DFT results

| Crystal | Symmetry | Functional | Remark | net spin moment [μ_B/atom] |
|---|---|---|---|---|
| Ba2CuS3 | Immm | r²SCAN | - | 0.00 |
| C2Li2O4 | P21/c | r2SCAN+rVV10 | - | 0.00 |
| CMoV3 | C2/m | PBEsol | - | 0.00 |
| Ba2Se4V | Pnma | r²SCAN | the magnetic order is undecided | 0.14 |